Formula & System & Theory & Remark & Vertical defect level above the valence band edge of amorphous ZrO$_2$, charge state +1 to +2 [eV] & Reorganization energy in the final charge state, q = +1 → +2 [eV] & Configuration-coordinate difference ΔQ between the +2 and +1 charge states [amu^½ Å] \\
\hline
oxygen vacancy near the a-ZrO$_2$/a-Al$_2$O$_3$ interface & interface 2, depth 1.7 Å into a-ZrO$_2$, CN(Al) = 1, CN(Zr) = 2 & hybrid DFT (HSE06) & one site in one model; the glass itself may hold the carrier; a nearby site is lower; a lower state of another sort isn't counted; includes a wider rearrangement of the stack; the carrier is trapped on other atoms nearby; not converged with the cell's size; a lower structure may be missing; this method missed its lab check & 2.95 & 1.15 & 3.4 \\